First-principles data

According to r²SCAN, a free-standing [100] NW (diameter 0.8 nm) of MoSi2 (molybdenum disilicide) (#139) (wire stoichiometry Mo4Si8, 12 atoms in the 1D unit cell) has a mean relative bond-length change Δd/d0 on relaxing the ideal bulk-truncated structure of -2.2 % and a maximum transverse internuclear separation d_max in the wire of 6.7 angstrom.

According to HSE06 on r²SCAN geometries, an O atom (bonded to 2 Ga and 2 Zn; 3.90 Å from the defect) at an O vacancy holding one H (charge -1; as H on metal; the missing O was bonded to 2 Ga and 1 Zn; nearest metals Zn at 1.6 Å, Ga at 1.8 Å, Ga at 1.9 Å, Zn at 3.2 Å and In at 3.3 Å) in InGaZnO4 in the amorphous phase (remark: such values missed their lab check; a learned potential made the glass; it may ionize in a larger cell; metals trap two of the electrons, and in HSE06 such forms are almost never as stable as charge +1) has a ¹⁷O quadrupolar coupling constant C_Q of -1.64 MHz.

At the r²SCAN+rVV10 level, SiH4 on bare beta-Mo2N(001) (associative (non-dissociative) adsorption at 0.69 nm⁻²) (remark: the surface is metastable, as it has a lower form; at best metastable, as a reacted form is lower in r2SCAN+rVV10) shows a net atoms-in-molecules (Bader) charge on the adsorbate of 0.22 e and a work function change upon adsorption of -0.06 eV.

At the RPBE//r²SCAN+rVV10 level, the reaction BH3(g) → BH2* + H* (dissociative adsorption; BH2 goes to the Si atom and H to the Ge atom) at the two atoms of one dimer (bare Si and bare Ge) on clean Si0.5Ge0.5(001)-2×1, strained to the lattice of Si (−2.0%) (2.36 nm² cell) (remark: not checked against measurements; one random arrangement of the alloy) shows a precursor-state adsorption energy before reaction (negative = bound) of -1.23 eV and an E(product) − E(separated reactants) of -1.20 eV.

According to transition-state theory on HSE06-D3(BJ)//r²SCAN+rVV10, the reaction B(CH3)3(g) → B(CH3)2* + CH3* (dissociative adsorption) at two neighbouring rebonded atoms at a step's foot (bare Si and bare Si) on otherwise H-terminated Si(001)-(2×1) with rebonded SB steps (4.73 nm² surface cell) (remark: r2SCAN+rVV10 missed its lab check on barriers) has a base-10 logarithm of the rate constant (s⁻¹) at 800 °C, with the adsorbed state as the initial state of 11.7 and a base-10 logarithm of the rate constant (s⁻¹) at 1000 °C, with the adsorbed state as the initial state of 11.8.

According to HSE06 on r²SCAN geometries, an O atom (bonded to 4 In; 3.24 Å from the defect) at interstitial H (charge -1; as H on metal; nearest metals In at 1.8 Å, In at 2.0 Å, In at 2.4 Å, In at 3.2 Å and In at 3.6 Å) in a-InGaZnO (In:Ga:Zn = 4:1:1) (remark: such values missed their lab check; a learned potential made the glass; the structure isn't a minimum in HSE06; usually not the lowest form at this charge; includes a lasting rearrangement of the glass; the sign means little, as η is near 1) has a ¹⁷O quadrupolar coupling constant C_Q of 1.72 MHz.

At the ωB97M-V//ωB97X-D3(BJ) level, the gas-phase ion-pair formation e⁻ + benzotriazole → C6H4N3⁺ (SMILES c1ccc2c(c1)[N]N=N2) + H⁻ + e⁻ (remark: not checked against measurements; a ground state's spin is unsure) shows a minimum energy thermochemically required for the reaction at 0 K of 12.78 eV.

According to harmonic transition-state theory on optB88-vdW//rev-vdW-DF2, the reaction Ir(Me-amd)(CO)* → Ir(CO)* + Me-amd* on Si-terminated IrSi(011) (axes b < a < c) (Me-amd: N,N'-dimethylacetamidinate) (remark: the same calculation in rev-vdW-DF2 missed its lab check on barriers) has a base-10 logarithm of the forward reaction rate constant in s⁻¹ at 200 °C of 7.0, a base-10 logarithm of the forward reaction rate constant in s⁻¹ at 300 °C of 7.9, a base-10 logarithm of the forward reaction rate constant in s⁻¹ at 400 °C of 8.6 and a log10 of the reverse rate constant in s⁻¹ at 300 °C, per site at unit coverages of 7.6.

At the RPBE level, Sn replacing Si at the Σ11 (113)[1-10] STGB in fluorite-structure CoSi2 (0.94 nm² per solute atom) (remark: not checked against measurements) shows a minimum segregation energy over all sites, relative to a substitutional site in bulk CoSi2 (negative if bound) of -0.86 eV.

According to r²SCAN, P on Se's site next to interstitial H in 2H-WSe2 (P63/mmc) (2H polytype, at the measured lattice, charge 0, C3v symmetry, local vibrational mode: the 4th highest of 4, 2-fold degenerate) has a harmonic wavenumber of 381 cm^-1 and a harmonic wavenumber with deuterium substituted for the hydrogen atom of the defect of 365 cm^-1.

At the LC-ωPBE level, a 2Si+1Ga-backed N dangling-bond trap near Si3N4 on polar-face Al0.25Ga0.75N (1.1 Å into the amorphous Si3N4 from interface 1, the metal face, (0001), of Al0.25Ga0.75N against Si3N4, total charge 0, reaction: N• + H2 → N-H + H) (remark: one path at one site in one model; the released atom ends up bonded, not free; not checked against measurements) shows an IS energy referenced to the separated reactants, neutral dangling bond and gas-phase H2 of 1.87 eV, a transition-state energy relative to the isolated neutral dangling bond and gas-phase H2 of 2.03 eV, a relative energy of the final state (zero: separated neutral dangling bond and H2 gas molecule) of -0.04 eV and a reaction energy for infinitely separated reactants and products of 0.13 eV.

At the ωB97X-V level, the TS for the homogeneous vapor-phase exchange of ligands that converts MoF6 and TiCl4 into MoClF5 and TiCl3F (singlet channel, step 1 out of 2) shows a magnitude of the imaginary wavenumber of 63 cm^-1 and a sum of Hirshfeld charges on the atoms of the first reactant of 0.03 e.